Simulation summary

Calculations on Fe substituting for Mo in Nb2WMoS8 (space group Pmm2) (1 in 4) with vdW-DF2 (remark: doubtful: it includes the strain energy of another functional's geometry) yield a ΔE_sub of 1.53 eV.
Calculations on Br substituting for Se in HfSSe (space group P3m1) (1 in 9) with SevenNet-0+D3(BJ) (machine-learned potential) yield a ΔE_sub of -0.57 eV.
Calculations on a Mo-on-Cr substitution in L21 CrCo2Al (site fraction 1/8) with MACE-MPA-0 (machine-learned potential) yield a ΔE_sub of 0.27 eV.
With r2SCAN+SOC, we obtain for a Te-on-Sb substitution (site 2 of 4) in rhombohedral InGa3Sb4 (space group No. 160) (site fraction 1/16) (remark: doubtful: it includes the strain energy of another functional's geometry) a ΔE_sub of 0.24 eV.